{"formula": "GaAlSSe2", "sg": "Cc", "xc": "GGA-PBEsol", "bulk modulus B0 [GPa]": 32}